compound  method  r‡(C–C), breaking bond [Å]  ν_imag of the transition state (magnitude, slab frozen) [1/cm]  q_Bader(ads) at the TS [e]  zero-point energy correction to the forward activation energy [eV]
the reaction C2H5* → CH3* + CH2* on Co/Si-terminated CoSi2(110)  rev-vdW-DF2  2.07  485  -0.76  -0.09
the reaction CHCHCHC* → C2H2* + CHC* on Si/Ti-terminated C54-TiSi2(131) (axes a < b < c)  rev-vdW-DF2  2.13  306  -3.42  -0.12
reaction cyclo[CCCHCHCH]* → CHCHCHCC* on Al/Cu-terminated η2-CuAl(001) (axes b < c < a)  rev-vdW-DF2  2.27  341  -2.27  -0.10